Q: What does GFN1-xTB (tight binding) give for NbSSe<sub>7</sub>W<sub>3</sub> in P3m1, trigonal (+1% [1-100] uniaxial strain)?
A: The volume per atom is 18.4 Å³ per atom.